* SH/H-terminated Ge(100)-(2×1) (one of each per dimer, all SH on the same side of the dimer row), Si atom (in C3H9Si; bonded to 3 C, and to S of the surface) of the adsorbed product of the step S-H* + SiMe3(NMe2) → S-SiMe3* + HNMe2, coverage 0.78 per nm²: r2SCAN+rVV10 (remark: the product may have lower forms) shortest Si–C bond length 1.86 Å, largest bond length d(Si–C) 1.87 Å, Si–S bond length to the surface 2.17 Å, z − z(top heavy atom of the adsorbate-free surface) 1.4 Å
* decomposition of adsorbed AlH(hfac) to adsorbed AlH and adsorbed hfac on Rh(111), hfac: hexafluoroacetylacetonate: rev-vdW-DF2 (remark: this method missed its lab check; only an estimate, as no saddle converged) forward activation barrier from the adsorbed reactant 1.66 eV
* VOCl3 + BH3 → VH(O)Cl2 + BH2Cl ligand-exchange transition state in the gas phase, singlet path, step 2 of 2: ωB97X-D3(BJ) unsigned imaginary frequency ν_i 239 1/cm, bond length d_V–B of the additional bond between the two reacting species 2.31 Å, V–B Mayer BO (additional inter-reactant bond) 0.36, Hirshfeld fragment charge (first reactant) 0.10 e
* InP(100)-(2×2), ending in P dimers with one H each, etch step *In + *PH + HCl(g) + H2O(g) → *In-Cl + *PH-H + H2O(g) (HCl splitting its H-Cl bond over In and PH, with H2O as the proton's relay), 1.39 nm² cell: r2SCAN+rVV10 zero-point energy contribution to the activation energy from the adsorbed state -0.01 eV, ZPE(TS) − ZPE(separated reactants) 0.10 eV, ZPE correction to the coadsorption energy of the two reactant molecules before reaction 0.10 eV, zero-point correction to ΔE_r, non-interacting reactants to non-interacting products 0.06 eV
* a free-standing (001) film of 5 cation layers cut from rutile (P42/mnm) TiO2, bare: HSE06 on r2SCAN+rVV10 geometries (remark: not checked against measurements; these methods wrongly put other TiO2 phases below rutile) formation energy from the bulk rutile polymorph (P42/mnm) 919.4 meV per cation
* gaseous ZnO, name: zinc monoxide: ωB97M-V//ωB97X-D3(BJ) (remark: not checked against measurements; spin-contaminated; the neutral has a lower form) adiabatic ionization potential 8.86 eV, vertical electron affinity 2.17 eV
* dried amorphous SiO2, with strained, exposed Si and 1.4 free OH per nm², Cl atom (in AlCl2; bonded to Al) of reacted AlCl3 (split into AlCl2 (on O) and Cl (on Si)), coverage 0.69 per nm²: PBEsol ΔSCF on r2SCAN+rVV10 geometries (remark: its lab check passed, but had no case like this; one small patch, and a learned potential made the glass; the surface is metastable, as it has a lower form; other products may be lower) E_B(Cl 2p3/2) (adsorbate-free surface E_vac = 0, calibrated to one experimental line) 204.64 eV
* tetragonal HfO2, chromium substituting for hafnium (CrHf), in the growth that favours it most, with chemical potentials relative to the elements of -4.49 eV for Cr and -9.07 eV for Hf: r2SCAN with HSE06 band edges (remark: not checked against measurements) formation energy at the VBM for charge state +2 -2.12 eV, formation energy at the VBM for charge state +1 -0.44 eV, formation energy at the VBM for charge state 0 1.35 eV, formation energy at the VBM for charge state -1 3.83 eV, formation energy at the VBM for charge state -2 8.30 eV, formation energy at the VBM for charge state -3 13.96 eV
* reaction TiHCl3(a) → TiCl3(a) + H(a) on Al-terminated γ-TiAl(110): rev-vdW-DF2 (remark: this method missed its lab check) forward activation barrier from the adsorbed reactant 0.54 eV
* model of the nitrided SiO2–4H-SiC(11-20) interface, C atom (bonded to 1 H at 1.08 Å and 3 Si at 1.85 to 1.89 Å; bonded to the added H; 2.2 Å into the 4H-SiC from the interface) at a Si vacancy with added 4 H (charge 0; 1.9 Å into the 4H-SiC from the interface) in a stack: PBEsol ΔSCF on HSE06 geometries (remark: atoms' shifts narrowly missed their lab check; one small model of the interface) defect-induced shift in the C 1s binding energy of the same atom -0.07 eV, initial-state contribution to the C 1s core-level shift relative to the same atom without the defect -0.32 eV, final-state contribution to the C 1s core-level shift relative to the same atom without the defect 0.25 eV
* gaseous GeH2(OH2): PBE0-D3(BJ) total dipole moment 3.40 D, ε_HOMO -6.11 eV, calculated energy difference between the LUMO and the HOMO 4.66 eV, ZPE correction to the electronic energy 99.3 kJ/mol, absolute entropy at 298 K (standard state) 295 J/(mol K), strongest infrared absorption peak, harmonic wavenumber 1838 1/cm
* model 2 of the a-SiO2/a-InGaZnO4 interface with a nearby oxygen vacancy, 5.4 Å into the amorphous SiO2 from interface 1, total charge 0, reaction: Si-Si + NH3 → Si-NH2 + H-Si: r2SCAN meta-GGA (remark: one path at one site in one model; only H's modes are counted; not checked against measurements) zero-point energy contribution to the forward reaction barrier for hydrogen (¹H) -0.155 eV, zero-point energy correction to the forward activation energy, with deuterium -0.110 eV, zero-point energy correction to the reverse barrier for hydrogen -0.075 eV, zero-point energy correction to the reverse barrier for deuterium -0.053 eV, zero-point energy of the products minus that of the reactants, with hydrogen -0.081 eV, change in reaction energy due to zero-point energy, deuterated -0.057 eV